First-principles data

With PBEsol on HSE06 geometries, we obtain for Nb_{Hf}-Ba_{Hf} in monoclinic HfO2 (charge -2, spin 1/2, about C1 symmetry, nucleus: O with 1 Nb at 2.06 Å and 2 Hf at 2.07 to 2.13 Å, 2.06 Å from the atom with the most spin) an isotropic hyperfine parameter a for ¹⁷O of 3.60 MHz, a ¹⁷O dipolar hyperfine coupling T (A∥ = a_iso + 2T) of -3.60 MHz, an oxygen-17 quadrupole coupling constant (QCC) of 1.73 MHz and a local spin population from Voronoi analysis of 0.037 electrons.
With r2SCAN meta-GGA, we obtain for an O atom (bonded to 4 In; 3.56 Å from the defect) at an O vacancy holding one H (charge -1; as H on metal; the missing O was bonded to 1 In and 2 Ga; nearest metals Ga at 1.9 Å, Ga at 2.0 Å, In at 2.3 Å, In at 3.0 Å and Zn at 3.5 Å) in amorphous mixed oxide of indium, gallium and zinc in the atomic proportions 2:1:1 (remark: such values missed their lab check; a learned potential made the glass; it may ionize in a larger cell; metals trap two of the electrons, and in HSE06 such forms are almost never as stable as charge +1) a ¹⁷O quadrupole coupling C_Q (eQV_zz/h) of 1.37 MHz and a η_Q of 0.77.
Calculations on antipolar Hf0.5Zr0.5O2 (orthorhombic, Pbca, No. 61) with site occupancies of 6.25% Al (cation) and 3.12% Cl (anion) (zero stress, one Hf15Zr15Al2O62Cl2 special quasirandom structure (SQS)) with r²SCAN+rVV10 (remark: not checked against measurements) yield a calculated E_gap (counting any defect levels) of 4.27 eV.
Calculations on the transition state of the gas-phase ligand exchange Ni(dmap)2 + Si2H6 → NiH(dmap) + CH3N(CH3)CH2CH(CH3)OSiH2SiH3 (triplet path, step 1 of 2; dmap: 1-dimethylamino-2-propoxide) with ωB97X-D3(BJ) yield a r(Ni–O) of the scissile bond of 1.94 Å, a Ni-O Mayer bond order (bond broken by the reaction) of 0.85, a r(Si–H) of the scissile bond of 1.51 Å, a Si-H Mayer bond order (bond broken by the reaction) of 0.79, a Ni–H distance (bond formed in the reaction) of 1.98 Å and a Ni-H MBO (bond formed on reaction) of 0.17.
Calculations on adsorbed F* on the (110) facet of NiAl [Pm-3m] (surface: vicinal (5 4 -1), unreconstructed, step direction: [1-11], terrace width: 10.5 Å, coverage: 1 F per 9.9 Å of step, site: terrace center, Al neighbors: 2 (terrace)) with DFT (PBEsol) (remark: converged only to about 0.04 eV) yield a ΔΦ relative to the clean surface of 0.05 eV.
Calculations on Al(C2H5)I2 on Al/Cu-terminated η2-CuAl(001) (axis setting b < c < a) with detailed balance with unit sticking on r²SCAN+rVV10//rev-vdW-DF2 (remark: the same calculation in rev-vdW-DF2 missed its lab check on binding energies) yield a log₁₀ of the desorption rate coefficient in s⁻¹ at 200 °C of -7.3, a log₁₀ of the desorption rate coefficient in s⁻¹ at 300 °C of -2.9 and a log₁₀ of the desorption rate coefficient in s⁻¹ at 400 °C of 0.1.
Calculations on gas-phase abstraction from Ta(CH3)3Cl2 by atomic oxygen to form Ta(CH2)(CH3)2Cl2 and OH with CCSD(T)//ωB97X-D3(BJ) (remark: the same calculation in ωB97M-V missed its lab check on transition metals' reaction enthalpies) yield an enthalpy change of the reaction at 298 K of -17.4 kJ/mol.
With r2SCAN meta-GGA, we obtain for Va_{Be}-Ni_{Be} in wurtzite BeO [P63mc] (most stable configuration on the diffusion path) (remark: a rival form or path lies close; not checked against measurements) a relaxation volume in charge state -2 with the Fermi level at the valence band maximum of 11.7 Å³ and an Ω_rel for q = -2 with E_F at the conduction-band minimum of -4.1 Å³.
Calculations on the point defect Nb_{Ti} in Ti5Si3 [P63/mcm] (lowest-energy inequivalent site) with optB86b-vdW on r²SCAN geometries (remark: not checked against measurements) yield a defect formation energy of dissolved Nb, chemical potentials fixed by bulk Nb and bulk Ti of 0.26 eV.
Calculations on the recoil ejection of O from the surface of fluorinated rutile GeO2(110), with 5.6 terminal F and 5.6 bridging F per nm² (O atom 1.85 Å below the topmost atom, with 3 O-Ge bonds to the surface, recoil along the outward surface normal, 1.07 nm² cell, 0 K) with r²SCAN molecular dynamics (remark: not checked against measurements) yield a critical recoil energy of 11.0 eV and a recoil threshold in units of the frozen-atom removal energy of 1.40.
With BEEF-vdW on rev-vdW-DF2 geometries, we obtain for an ordered monolayer of the aminosilane C11H19NSi (O-H* + R-SiMe2(NMe2) → O-SiMe2R* + HNMe2, R = benzyl) on hydroxylated (0001) surface of α-quartz SiO2 (geminal silanols, 9.7 OH/nm²) (molecular coverage 2.44 nm⁻², 2 per periodic cell) (remark: this kind of calculation missed its lab check; such changes were mostly too negative) a work function shift ΔΦ on coating (vacuum-level step, excluding band bending) of -0.70 eV.
With r²SCAN ΔSCF on r²SCAN+rVV10 geometries, we obtain for a surface O atom (bonded to 3 Zr, and to S of the adsorbate; 0.7 Å below the adsorbate-free surface's top heavy atom) beside reacted SOCl2 (split into OS (on O and Zr), HCl (with H from the slab, on Zr) and Cl (on Zr)) on hydroxyl-covered monoclinic ZrO2(-111) with a bridging OH density of 4.5 × 10¹⁴ cm⁻² (adsorbate coverage of 0.75 per nm²) (remark: its lab check passed, but had no case like this; other products may be lower) a binding energy E_b of the oxygen 1s level with respect to the vacuum level of the surface without adsorbates (calibrated to one measured line) of 536.67 eV, an O 1s BE shift from the substrate signal of 2.01 eV, an initial-state component of the O 1s binding energy shift with respect to the substrate line of 1.58 eV and a final-state (screening) contribution to the O 1s binding energy shift from the substrate line of 0.43 eV.
With optB88-vdW//rev-vdW-DF2, we obtain for the PH(a) → H(a) + P(a) dissociation step on the Al-terminated Ni2Al3(10-11) facet (remark: not checked against measurements) a surface reaction energy ΔE, each adsorbate in its own cell of -1.14 eV.
Calculations on a Si atom (bonded to 2 Si at 2.34 to 2.38 Å and 1 Ge at 2.40 Å; 0.0 Å from the defect's centre; 0.3 Å into the Si0.75Ge0.25 from the interface) at a Si dangling bond (backed by two Si and one Ge) (charge -1; 0.3 Å into the Si0.75Ge0.25 from the interface) in a stack of nitrided SiO2 on Si0.75Ge0.25(110) strained to Si with HSE06 ΔSCF (remark: atoms' shifts narrowly missed their lab check; one small model of the interface; the frozen core made Si's shifts 12% too large in test molecules) yield a Si 2p XPS peak shift towards higher binding energy from the mean peak position inside defect-free Si0.75Ge0.25 of -1.50 eV.
With PBEsol ΔSCF on r²SCAN+rVV10 geometries, we obtain for a C atom (bonded to 3 F and C) of intact adsorbed CF3COOH on bare cubic TaN(100), distorted (coverage 0.65 per nm²) (remark: not checked against measurements; the thin slab distorts; the surface is metastable, as it has a lower form; the slab is probably too thin, so it may be 0.4 eV off) a C 1s CLS (reference: C bonded to 3 F and C in CF3COOH gas, adsorbate-free surface WF added) of -3.75 eV.
With r2SCAN meta-GGA, we obtain for Na on Mg's site next to interstitial H in MgO [Fm-3m] (charge 0, Cs symmetry) a bond length r(H–O) in the defect centre of 0.965 Å, a d(H···O) from the defect H to the closest acceptor it faces of 2.267 Å, a bond length r(Na–H) in the defect centre of 1.792 Å and a net μ_spin of 0 Bohr magnetons.
With rev-vdW-DF2, we obtain for a bilayer of boron phosphide on MoSSe (Se-Mo-S from the bottom) sliding from AbA Ba to AbA Cb stacking (sites lettered from the bottom, anions in capitals, strained to a common lattice) (remark: not checked against measurements; sensitive to the choice of valence shells) an interlayer binding energy (in AbA Cb stacking) of 22.95 meV/Å², a sliding barrier (out of AbA Cb stacking) of 29.16 meV per unit cell, a sliding barrier per area (out of AbA Cb stacking) of 3.251 meV/Å², a sliding barrier (out of AbA Ba stacking) of 0.44 meV per unit cell and a peak interlayer shear stress (out of AbA Cb stacking) of 604 MPa.
With HSE06 on r²SCAN geometries, we obtain for an O atom (bonded to 1 In, 1 Ga and 1 Zn at 1.85 to 2.13 Å) in amorphous mixed oxide of indium, gallium and zinc in the atomic proportions 1:3:6 (quenched, defect-free, sample ID 7) (remark: such values missed their lab check; a learned potential made the glass) a ¹⁷O quadrupole coupling C_Q (eQV_zz/h) of 3.53 MHz.
Calculations on a ferroelectric Pca2_1 Hf0.5Zr0.5O2(001) film sandwiched between Mo(110) electrodes under short-circuit conditions (8 cation planes thick, ordered alloy, bcc Mo strained to fit the film, abrupt single-domain model, polarization counted from cubic fluorite, with Nb in place of the metal of the electrode's first plane at its top interface, polarized toward the top interface, planes counted from the interface that the polarization points away from) with r²SCAN+rVV10 (remark: not checked against measurements) yield a Fermi-level density of states of cation layer 7 of 0.013 per eV per cation and a Fermi-level density of states of cation layer 8 of 0.22 per eV per cation.
With G₀W₀@r²SCAN + r²SCAN relaxation energies, we obtain for interstitial Ar in α-Ga2O3 [R-3c] (remark: the carriers may be the host's own; a lower state may be missing; the guest may have taken a host atom's site; an unsure finite-size correction; the host's gap may be too narrow; the carriers probably lie mostly on the host's atoms; not converged with the cell's size; not checked against measurements) an E(4+/3+) - E_VBM of 1.37 eV.
Calculations on a normal Si–Si bond plus one extra H atom near the interface of SiO2 with Si0.5Ge0.5(001) pseudomorphically strained to Si (1.6 angstroms inside the Si0.5Ge0.5 from interface 1) with HSE06 hybrid DFT (remark: one site in one model; its depth differs with its charge) yield a net magnetic moment (spin only) in charge state 0 of 1 Bohr magnetons, a nearest-neighbour distance of the H atom (H–Si), q = 0 of 1.480 Å, an IAO-based partial atomic charge on H at total charge 0 of -0.16 e and a highest Hirshfeld atomic spin density, on Ge, q = 0 of 0.42 Bohr magnetons.
With DD-PBE0, we obtain for an O vacancy in amorphous In-Ti oxide (In:Ti = 5:1) (mean over sites, Fermi level at the conduction band minimum, against ½O2) (remark: a learned potential made the glass; not checked against measurements; single trapped electrons weren't searched, and may be lower in hybrids) a formation energy at charge +2 of 3.28 eV.
Calculations on the aqueous conversion of [Ru(SO4)2(OH)(H2O)3]²⁻ (octahedral, doublet, ligand bound by 2 sulfuryl O) to [Ru(SO4)2(OH)(H2O)2]²⁻ (octahedral, doublet, ligand bound by 3 sulfuryl O) (balanced by liquid water; ligand, in any protonation state: sulfate) with r²SCAN-D4/SMD//B3LYP-D4 with no outer waters (remark: not checked against measurements) yield a ΔG°(25 °C) of 11.3 kJ/mol.
With BEEF-vdW on rev-vdW-DF2 geometries, we obtain for an ordered monolayer of the thiol C11H24S (R-SH → RS* + H*, R = undecyl, H* on a surface anion) on bare w-ZnO(10-10) (molecular coverage 2.98 nm⁻², 1 per periodic cell) (remark: this kind of calculation missed its lab check; such changes were mostly too negative) a work function shift ΔΦ on coating (vacuum-level step, excluding band bending) of -1.07 eV.
With HSE06 hybrid DFT, we obtain for the point defect Pb_{Ga} in ordered Ga0.75Al0.25P [P-43m] (atomically ordered alloy) (remark: this method missed its lab check on levels) a spectral width of the emission at room temperature (h⁺ capture, initial q = 0) of 0.28 eV.
Calculations on C on Si's site next to F on C's site in 4H-SiC [P63mc] (4H polytype, charge +2, spin 1/2, on the hexagonal site of Si and the quasi-cubic site of C, about Cs symmetry, nucleus: C with 3 C at 1.56 to 1.57 Å, part of the defect and with the most spin) with r²SCAN on HSE06 geometries (remark: in a test radical the isotropic part was over 25% off the all-electron value) yield an isotropic HFCC for ¹³C of 153 MHz and a b(¹³C) (where A∥ = a + 2b) of 60.9 MHz.
Calculations on the transition state in the aqueous cleavage of the Si-O bond of Si(CH=CH2)(CH3)2-OSiH3 (a cluster model of a silylated oxide or low-k film) by H3PO4 (3 further explicit waters, etchant at 1 mol/L, direct path with no adduct; at this point: Si-O forms, Si-O breaks and 3 H transfers) with ωB97M-V/SMD//B3LYP-D4 yield a Si(central)–O(leaving) Wiberg index of 0.44, an IAO net charge q(Si) of the central atom of 1.48 e, an IAO-derived partial atomic charge on the O being displaced of -0.93 e and a bond order (Wiberg) of the nascent Si–O bond of 0.28.
Calculations on the reaction Si-C + CH3OH → Si-OCH3 + H-C of one molecule with one Si-C bond in hydrogenated a-SiC containing 42 atom % H (Si40C44H60 supercell) (one Si–C site (1.91 Å) chosen for a low transition state, Si attacked and bonded to 1 H and 3 C, C leaving and bonded to 1 H and 3 Si at 101°, 103° and 131° to the bond) with r²SCAN+rVV10 (remark: the glass is a bond-switching model) yield a ZPE(pre-reaction complex) − ZPE(free molecule) − ZPE(empty glass) of 0.09 eV, a ΔE_ZPE at the TS (vs. free gas + empty glass) of 0.04 eV and a zero-point contribution to the energy of reaction (referenced to the isolated molecule and pristine glass) of 0.11 eV.
With rev-vdW-DF2//r²SCAN+rVV10, we obtain for the etch step *Al + *NH2 + HBr(g) → *Al-Br + NH3(g) (HBr turning NH2 into NH3; once the site has reacted with 1 HBr) on AlN(10-10) surface with one OH on every surface Al atom and one H on every surface N atom (simulation box with 0.93 nm² in-plane area) (remark: not checked against measurements; other bonds change too; the surface is metastable, as it has a lower form) a reaction energy ΔE at the most favourable site found (isolated reactants to isolated products) of 0.20 eV.
Calculations on an O atom (bonded to 2 In and 2 Ga; 2.71 Å from the defect) at an O vacancy holding one H (charge +1; as H on metal; the missing O was bonded to 3 In and 1 Ga; nearest metals Ga at 1.9 Å, In at 2.2 Å, In at 2.3 Å, In at 2.7 Å and Zn at 3.0 Å) in amorphous mixed oxide of indium, gallium and zinc in the atomic proportions 3:1:2 with LAK on r²SCAN geometries (remark: such values missed their lab check; a learned potential made the glass) yield a ¹⁷O quadrupole coupling C_Q (eQV_zz/h) of 2.31 MHz.
Calculations on O_{N}-Be_{Ga} in wurtzite GaN (charge 0, atom: Be with 3 N at 1.73 Å, part of the defect) with HSE06 ΔSCF on r²SCAN geometries (remark: such values missed their lab check, which had only other elements) yield a Be 1s BE shift referenced to the beryllium-on-gallium defect with charge -1 of 0.90 eV.
With r2SCAN meta-GGA, we obtain for an O atom (bonded to 1 In and 2 Ga; 2.58 Å from the defect) at interstitial H (charge -1; as H on metal; nearest metals In at 1.8 Å, In at 1.9 Å, Ga at 2.9 Å, Ga at 3.0 Å and Ga at 3.1 Å) in amorphous mixed oxide of indium, gallium and zinc in the atomic proportions 3:2:1 (remark: such values missed their lab check; a learned potential made the glass; usually not the lowest form at this charge; includes a lasting rearrangement of the glass) a ¹⁷O quadrupole coupling C_Q (eQV_zz/h) of 6.13 MHz and a η_Q of 0.31.